{"compound": "Zr12C6As2PSe3", "space_group": "P-62m", "method": "BEEF-vdW", "density of states within about 0.4 eV of the Fermi energy [states/eV per atom]": 0.393}